Computed values

α-PbO2 (space group Pbcn, #60), magnesium on the lead site (MgPb), with 12.5% magnesium by DFT (PBEsol) -> total magnetization of the cell 2.029 μ_B, largest local spin magnetic moment μ_spin 0.381 μ_B
Al6C3N2 (space group R-3m, #166), sulfur on the carbon site (SC) (6-fold site), 1-in-12 replacement by HSE06 hybrid DFT (remark: doubtful) -> total magnetization of the cell 0.000 μ_B
beta-SeO2 (space group Pmc2_1, #26), iron on the selenium site (FeSe) (site 1 of 2), with 12.5% iron by r2SCAN meta-GGA -> total magnetization of the cell 4 μ_B, largest local spin magnetic moment μ_spin 3.402 μ_B
α-Ga2O3, arsenic on the oxygen site (AsO), 1-in-24 replacement by r2SCAN+D3(BJ) -> total magnetization of the cell 1 μ_B, largest local spin magnetic moment μ_spin 0.316 μ_B
ZnTa2O6 (space group P4_2/mnm, #136), ruthenium on the tantalum site (RuTa), 1-in-8 replacement by OFR2 -> total magnetization of the cell 3.002 μ_B, largest local spin magnetic moment μ_spin 1.889 μ_B
ScRhZn4 (space group F-43m, #216), titanium on the scandium site (TiSc), 1-in-4 replacement by optB88-vdW -> total magnetization of the cell 1 μ_B, largest local spin magnetic moment μ_spin 0.816 μ_B
TiBiSe2 (space group P-6m2), neutral Ti-on-Bi antisite, 36-atom cell by GAM (remark: doubtful) -> total magnetization of the cell 9.037 μ_B
HfTiPtS6 (space group P3m1, #156), arsenic on the sulfur site (AsS) (site 6 of 6), 1-in-24 replacement by r2SCAN+rVV10 (remark: doubtful: the moment doesn't fit the electron count, so bands are partly filled on this k-mesh) -> total magnetization of the cell 0.750 μ_B, largest local spin magnetic moment μ_spin 0.205 μ_B
Ba4NiO6 (space group R-3c, #167), neutral nickel self-interstitial (Ni_i), calculated in a cell of 44 atoms by DFT (PBEsol) -> total magnetization of the cell 4 μ_B, largest local spin magnetic moment μ_spin 1.075 μ_B
SrB2MnO6 (space group R-3), neutral Mn interstitial, 40-atom cell by r2SCAN meta-GGA -> total magnetization of the cell 19 μ_B, largest local spin magnetic moment μ_spin 4.147 μ_B
Co3B2O6 kotoite, gallium on the cobalt site (GaCo) (site 2 of 2), 1-in-12 replacement by r2SCAN+rVV10 (remark: not the ground state) -> total magnetization of the cell 32 μ_B, largest local spin magnetic moment μ_spin 2.636 μ_B
Sr3VN3 (space group Cmcm), neutral Sr vacancy (site 1 of 2), 28-atom cell by DFT (PBEsol) -> total magnetization of the cell 2 μ_B, largest local spin magnetic moment μ_spin 0.292 μ_B
monoclinic Gd2O3 (space group C2/m), As substituting for O (site 3 of 5), 1 in 18 by r2SCAN meta-GGA -> total magnetization of the cell 85 μ_B, largest local spin magnetic moment μ_spin 6.785 μ_B
Zr3SnO8 (space group P-43m, #215), bismuth on the tin site (BiSn), 1-in-4 replacement by DFT (PBEsol) (remark: doubtful: the cell isn't fully relaxed) -> total magnetization of the cell 1 μ_B, largest local spin magnetic moment μ_spin 0.145 μ_B
CrAs2 (space group Pnn2, #34), germanium on the arsenic site (GeAs), 1-in-24 replacement by r2SCAN meta-GGA -> total magnetization of the cell 0.932 μ_B, largest local spin magnetic moment μ_spin 3.073 μ_B
Cd3Ga2GeO8 (space group Cm, #8), neutral vacancy on the cadmium sublattice (VCd) (site 3 of 3), calculated in a cell of 28 atoms by TASK -> total magnetization of the cell 2.001 μ_B, largest local spin magnetic moment μ_spin 0.567 μ_B
La2YScO6 (space group R3, #146), barium on the lanthanum site (BaLa) (site 2 of 2), 1-in-6 replacement by PBEsol+U -> total magnetization of the cell 0.996 μ_B, largest local spin magnetic moment μ_spin 0.166 μ_B
ZrSSe (space group P6_3mc, #186), bismuth on the sulfur site (BiS), 1-in-8 replacement by r2SCAN+D3(BJ) (remark: doubtful: the moment doesn't fit the electron count, so bands are partly filled on this k-mesh) -> total magnetization of the cell 0.556 μ_B, largest local spin magnetic moment μ_spin 0.218 μ_B
Na5PuO6 (space group C2/m), P substituting for O (site 1 of 2), 1 in 18 by DFT (PBEsol) -> total magnetization of the cell 4 μ_B, largest local spin magnetic moment μ_spin 1.172 μ_B
Ba4Bi2O (space group P21/m), neutral H interstitial, 28-atom cell by AK13 (remark: doubtful: the moment doesn't fit the electron count, so bands are partly filled on this k-mesh) -> total magnetization of the cell 0.731 μ_B, largest local spin magnetic moment μ_spin 0.103 μ_B
Al7P2As3Sb2 (space group R3m, #160), neutral vacancy on the phosphorus sublattice (VP) (site 2 of 2), calculated in a cell of 56 atoms by HSE06 hybrid DFT (remark: doubtful) -> total magnetization of the cell 0.500 μ_B, largest local spin magnetic moment μ_spin 0.044 μ_B
Zn2Cl3Br (space group Pmm2, #25), selenium on the chlorine site (SeCl) (site 3 of 3), 1-in-12 replacement by r2SCAN+D4 -> total magnetization of the cell 1 μ_B, largest local spin magnetic moment μ_spin 0.540 μ_B
Mg2CdZn4O7 (space group Cm, #8), neutral fluorine interstitial defect (F_i), calculated in a cell of 28 atoms by vdW-DF (remark: doubtful: the moment doesn't fit the electron count, so bands are partly filled on this k-mesh) -> total magnetization of the cell 0.897 μ_B, largest local spin magnetic moment μ_spin 0.145 μ_B
CrNbCN (space group R3m, #160), neutral antisite nitrogen on the carbon sublattice (NC), calculated in a cell of 28 atoms by HSE03 -> total magnetization of the cell 13.15 μ_B, largest local spin magnetic moment μ_spin 2.447 μ_B